## SrNiCuGe [R3m]
r2SCAN results
R at λ = 450 nm: 37 %
R at λ = 550 nm: 44 %
R at λ = 633 nm: 59 %
R at λ = 650 nm: 59 %

## Mg2HfIn [P4/mmm]
r2SCAN results
formation energy: -0.14 eV/atom

## NbMoRh₆ [P4/mmm]
r2SCAN results
partial DOS of Nb 4d states at EF per eV and Nb atom: 0.31
partial DOS of Mo 4d states at EF per eV and Mo atom: 0.54
partial DOS of Rh 4d states at EF per eV and Rh atom: 0.60

## CoIr [C2/m]
r2SCAN results
unsigned on-site spin magnetic moment (Co, w/ SOC): 1.88 Bohr magnetons
unsigned on-site spin magnetic moment (Ir, w/ SOC): 0.22 Bohr magnetons

## C₁₂H₁₁BrO₄ [P-1]
r²SCAN+rVV10 results
formation energy relative to the convex hull: 271 meV atom⁻¹
atomisation energy per atom: 4.93 eV/atom
density: 1.85 g/cc

## Y4RuAu3 [P4/mmm]
r2SCAN results
nearest-neighbour Y–Ru distance: 2.98 Å
nearest-neighbour Y–Au distance: 3.08 Å

## Y₂HfZrN₄ [P2/m]
r2SCAN results
DOS(EF) (with SOC): 0.22 per eV per atom
SOC-corrected cohesive energy: 6.84 eV/atom

## β-K2SO4-type rubidium tetrachlorocobaltate
r²SCAN+U+rVV10 results
cobalt electric field gradient (Vzz): -0.92 ×10²¹ V/m²
asymmetry parameter η of the Co EFG tensor: 0.95
absolute value of the nuclear quadrupole coupling constant of cobalt: 9.32 MHz
highest-frequency Co NQR line: 1.80 MHz

## ZrTiSbP [P-3m1]
r2SCAN results
nearest-neighbour Ti–P distance: 2.49 Å
nearest-neighbour Zr–P distance: 2.58 Å
nearest-neighbour Ti–Sb distance: 2.82 Å

## Ba₂Pd₄InSn₃ [P-4m2]
r2SCAN results
formation energy: -0.74 eV/atom

## ZrRu₅Al₄ [P4/mmm]
r2SCAN results
imaginary part of the interband dielectric function at 0.5 eV: 69
imaginary part of the interband dielectric function at 0.75 eV: 23
imaginary part of the interband dielectric function at 1 eV: 11
imaginary part of the interband dielectric function at 1.25 eV: 8.1
imaginary part of the interband dielectric function at 1.5 eV: 6.7
imaginary part of the interband dielectric function at 2 eV: 9.5

## Ca₂LaAl [P4mm]
r2SCAN results
worst-axis resistivity scaling figure of merit ρ0 × λ: 58.7 ×10⁻¹⁶ Ω m²